DFT results

Crystal & Space group & System & Method & Remark & Lattice thermal conductivity κ$_{L}$ at 200 K [W/(m K)] & Lattice thermal conductivity κ$_{L}$ at 400 K [W/(m K)] & Lattice thermal conductivity κ$_{L}$ at 600 K [W/(m K)] \\
\hline
4H-SiC & P63mc & Zr on C's site, 4H polytype, quasi-cubic (k) C site, charge +2, Zr relaxed off the site, no free-carrier scattering, 1e20 defects/cm³, averaged over directions & HSE06 (partly with r2SCAN force constants) + T-matrix and Boltzmann transport & the same calculation in r2SCAN missed its lab check on dopants that give free carriers; the defect's scattering is probably a little low; from a small supercell, whose images affect the defect strongly & 177 & 92.9 & 69.7 \\